Computed values

Ag1 Cu1 Sb2 Se4 in P2$_1$/m, #11 | r²SCAN+D4 | crystallographic density D$_x$: 6.04 g/cm3 | energy above the lowest-energy combination of other phases: 15 meV atom⁻¹